DFT results

formula; symmetry; system; method; remark; mean density of states in a window of roughly ±0.2 eV centred on EF [states/eV per atom]
hexagonal close-packed lanthanum metal (0001); -; thickness t = 8.9 Å; GGA-PBEsol; -; 2.366
hexagonal ZrNbN2 (11-20); P-6m2; thickness t = 4.6 Å; GGA-PBEsol; -; 0.780
α-elemental tin (111); -; H-terminated 15.1 Å slab; GGA-PBEsol; doubtful; 0.024
rhombohedral B2CTe; R3m; free-standing 2D crystal, 3-layer slab; rVV10; -; 0.240
hexagonal Al2CuIr (10-10); P63mc; thickness t = 3.6 Å; revPBE; -; 0.497
HfNi4As2; P42/mnm; (001) surface, 7.5 Å film; GGA-PBE; -; 0.837
orthorhombic ordered PtGe0.5Si0.5; Pmma; -; optB88-vdW; -; 0.164
C11b CuHf2 (110); -; thickness t = 4.4 Å; r2SCAN+rVV10; -; 1.233
rhombohedral Si5CGe4 (11-20); R3m; thickness t = 5.6 Å; r²SCAN; -; 0.304
anti-rutile dititanium nitride; -; -; GGA-PBE; -; 0.500
Ag2Cd; Immm; (001) surface, 13.5 Å film; GGA-PBE; -; 0.307
cubic tellurium (001); Pm-3m; thickness t = 6.4 Å; GGA-PBE; -; 0.785